Crystal; System; Method; Remark; Result
t-HfO₂:Lu (P42/nmc) with 18.8% Lu on the cation sublattice and 4.69% charge-compensating V_O on the O sublattice; fully relaxed Hf₂₆Lu₆O₆₁ supercell, one special quasi-random structure; r2SCAN+rVV10; "not checked against measurements; the tetragonal cell is distorted, and is tetragonal only on average; nearer to cubic than to tetragonal"; "short lattice constant of the pseudocubic cell 5.096 Å; intermediate-length cell edge in the pseudocubic setting 5.099 Å; longest pseudocubic lattice parameter 5.101 Å"
native-oxide model for ruthenium consisting of a disordered RuO₂ layer on Ru(0001) with 3.8 OH per square nanometre; reaction O-H* + TiCl4 → O-TiCl3* + HCl, surface cell area 1.57 nm²; r2SCAN+rVV10; "one patch of a glass that a learned potential made; other bonds change too"; "q_Bader of the reacting H atom at the transition state 0.42 e; q_Bader of the reacting Ti atom at the transition state 2.08 e; q_Bader of the reacting Cl atom at the transition state -0.42 e"
gaseous PH(NHMe)2; name: bis(methylamino)phosphine; ωB97M-V//ωB97X-D3(BJ); -; cation energy change on optimisation from the neutral molecule's geometry -1.02 eV
gas-phase ion-pair formation e⁻ + SiMe3(CH2tBu) → SiMe3⁻ + CH2tBu⁺ (rearranged) + e⁻; -; ωB97M-V//ωB97X-D3(BJ); not checked against measurements; reaction threshold energy from thermochemistry at 0 K 9.30 eV
monoclinic Ga₂O₃; point defect Be_Ga, 4i lattice site, nearest-neighbour shell of 4 O atoms, mean separation 1.85 Å; HSE; "a charge may not be stable; not checked against measurements"; highest stable defect charge state 3 e
α-cristobalite SiO₂ cut along the (101) plane and hydroxylated to 4.9 Q³ Si–OH groups per nm²; "etch step (*O)2Si(OH)2 + H2O(g) → (*O)Si(OH)3 + *OH (H2O breaking the Si-O back bond; once the site has reacted with 1 H2O), cell area 1.63 nm²"; transition-state theory on HSE06-D3(BJ)//r2SCAN+rVV10 with a ωB97M-V cluster correction; "r2SCAN+rVV10 missed its lab check on barriers; a higher saddle may lie on the way"; "log10 of the reaction rate per free site in s⁻¹ from the gas phase at 1 Torr and 250 °C -6.5; log10 of the reaction rate per free site in s⁻¹ from the gas phase at 1 Torr and 600 °C -3.3; log base 10 of the per-second reaction rate constant of the adsorbed species at 25 °C -12.4; log base 10 of the per-second reaction rate constant of the adsorbed species at 250 °C -2.0; log base 10 of the per-second reaction rate constant of the adsorbed species at 600 °C 3.5"
fcc Cu(110) with a thin TaN capping layer generated by melt-quench; areal atomic density of layer 44 nm⁻², 2 samples averaged, 108 Å² periodic surface cell; LAK + Boltzmann transport; "the same calculation in r2SCAN missed its lab check; a learned potential made the layer"; "1 − p, with p the Fuchs specularity parameter (0 for specular reflection) 0.986; surface-scattering contribution to the resistivity–thickness product per surface, thick-film limit, averaged over current directions 13.00 μΩ cm nm; thickness-normalised excess resistivity Δρ·d for one surface of a thick film, current in the [11̄0] direction 12.73 μΩ cm nm; thickness-normalised excess resistivity Δρ·d for one surface of a thick film, current in the [001] direction 13.28 μΩ cm nm"
clean monoclinic HfO₂(1̄11) surface; N atom (bonded to 2 C, and to Hf of the surface) of intact adsorbed pyridine, areal coverage of 0.76 per square nanometer; PBEsol ΔSCF on r2SCAN+rVV10 geometries; not checked against measurements; core-level N 1s binding-energy shift (relative to N bonded to 2 C in gaseous pyridine) 0.67 eV